First-principles data

[harmonic transition-state theory on RPBE//rev-vdW-DF2] CH3CH2OH* + Cl* → CH3CH2O* + HCl* on Ir(111) (7.8 Cl/nm² precoverage), in-plane cell area 1.03 nm² (remark: the layer rearranges into a higher form than its reference, and a lower one may exist; the barrier may be too high, as the path starts above the reactants' lowest state; the search may have missed a lower arrangement of the layer): 200 °C forward rate constant per site at unit coverages, log10(k/s⁻¹) = -0.5, 300 °C forward rate constant per site at unit coverages, log10(k/s⁻¹) = 1.9, 400 °C forward rate constant per site at unit coverages, log10(k/s⁻¹) = 3.5, log10 k_b (s⁻¹ per site, unit coverages) at 300 °C = 3.6